Crystal & Symmetry & System & Method & Remark & Result & expt. \\
\hline
HfNiPb & #62 & - & BLYP & - & D(E) averaged from about 0.4 eV below to about 0.4 eV above E$_F$ 0.584 states/eV per atom & - \\
AlBNP & P3m1 & - & optB88-vdW & - & D(E) averaged from about 0.4 eV below to about 0.4 eV above E$_F$ 0.147 states/eV per atom & - \\
Pd$_5$Ga & #59 & - & BLYP & - & D(E) averaged from about 0.4 eV below to about 0.4 eV above E$_F$ 0.893 states/eV per atom & - \\
CrTe & #119 & - & optB86b-vdW & not the ground state & D(E) averaged from about 0.4 eV below to about 0.4 eV above E$_F$ 0.452 states/eV per atom; maximum site-projected spin moment 3.530 μ_B & CrTe (NiAs type, P63/mmc): ordered moment = 2.45 μB (for Cr) \\
Hf2Nb3MoN6 & Amm2 & -1% biaxial strain in the (001) plane & HSE06 & - & D(E) averaged from about 0.4 eV below to about 0.4 eV above E$_F$ 0.254 states/eV per atom; strain energy 4.621 meV per atom; ⟨σ$_∥$⟩ (tension positive) -6.992 GPa & - \\
TaRe$_3$S$_5$Te$_3$ & #6 & - & HSE06+D3(BJ) & - & D(E) averaged from about 0.4 eV below to about 0.4 eV above E$_F$ 0.149 states/eV per atom & - \\
Sc6AlN7 & I4/mmm & at 6 GPa & optB88-vdW & - & D(E) averaged from about 0.4 eV below to about 0.4 eV above E$_F$ 0.029 states/eV per atom & - \\
La2Y3PdPt & P-1 & +1.5% biaxial strain in the (001) plane, other dimensions held & vdW-DF-cx & - & D(E) averaged from about 0.4 eV below to about 0.4 eV above E$_F$ 1.240 states/eV per atom & - \\